{"compound": "Mg2La3AlO8", "space_group": "Amm2, No. 38", "method": "MACE-MPA-0 (machine-learned potential)", "lowest zone-centre optic mode frequency (negative when imaginary) [cm-1]": -272.2}
{"compound": "RaSr4O5", "space_group": "C2/m, No. 12", "method": "PET-MAD-S 1.6 (machine-learned potential)", "lowest zone-centre optic mode frequency (negative when imaginary) [cm-1]": 59.68}
{"compound": "Mo15Sn2Se19", "space_group": "R-3c, No. 167", "system": "-3% biaxial strain in the (0001) plane", "method": "PET-MAD-S 1.6 (machine-learned potential)", "lowest zone-centre optic mode frequency (negative when imaginary) [cm-1]": -25.08}
{"compound": "SnGe3Se3Te", "space_group": "Pm, No. 6", "method": "rev-vdW-DF2", "lowest zone-centre optic mode frequency (negative when imaginary) [cm-1]": 30.15}